Computed values

At the RPBE level, H solutes at the asymmetric Σ75 52.2° (3 -4 0)/(2 -11 10) interface in fcc Cu (lowest-energy structure located, 8.34 solutes per nm²) (remark: not checked against measurements; a lower structure may exist) shows a ΔE_seg averaged per solute atom, reference most stable site in bulk Cu (negative = bound) of -0.23 eV.